Calculated properties

Formula; Space group; Case; Theory; Remark; Result
ordered Zr1.5Ti0.5NbGe2; Amm2, no. 38; strained +4.5% in shear between [001] and [010]; HSE; -; "density of states within about 0.2 eV of the Fermi level 0.361 states/eV per atom; energy relative to the unstrained cell 11.36 meV/atom; shear stress 4.534 GPa"
CoAu5; P4/mmm, no. 123; +1.5% biaxial strain in (001), no Poisson relaxation; PBEsol+DMFT; -; "largest lasting moment of a d shell in the paramagnet 1.825 μB; largest instantaneous moment of a d shell 1.955 μB"
CsRbK2Sr4Bi4; I4mm; -1.6% biaxial strain in the (001) plane; r²SCAN; doubtful; hole mass (harmonic mean over directions) 1.060 m_e
V5Ge3; P6_3/mcm, no. 193; (0001) plane strained biaxially by +1.5%; GGA-PBEsol; -; net magnetic moment 0.1 μB/atom